DFT results

Task: estimate the r2SCAN with HSE06 band edges result for Zr5Si3 on BeTe(110) (remark: this method failed a lab check: a barrier's change between two contacts on one III–V crystal; this method failed a lab check: a barrier's change between two nitrides or other such compounds on Si or Ge).
Answer: electron barrier height 1.31 eV and hole barrier height 1.09 eV

Task: estimate the r2SCAN+rVV10 result for I-42d ZnGeP2(110) on R-3m RbDyO2(10-14).
Answer: work per unit area to separate the interface into two free surfaces 0.723 J/m2, minimum atom–atom distance between film and substrate 1.80 Å and interface dipole 2.44 eV

Q: What does r2SCAN+rVV10 with HSE06 band edges give for Pnma SrHfO3(001) on Fm-3m ThO2(110)?
A: The VBO (SrHfO3 relative to ThO2) is -0.290 eV and the CBO (SrHfO3 relative to ThO2) is -0.579 eV.

Task: estimate the r2SCAN+rVV10 result for P42/mnm SnO2(100) grown on P42/mnm MgF2(110).
Answer: work per unit area to separate the interface into two free surfaces 0.648 J/m2, minimum atom–atom distance between film and substrate 1.97 Å and interface dipole -0.196 eV